crystal & case & method & density of states within about 0.2 eV of the Fermi level [states/eV per atom] \\
\hline
Ba-Pt compound Ba$_{2}$Pt$_{3}$ & thin (110)-oriented layer, ~7 Å thick & r2SCAN meta-GGA & 0.476 \\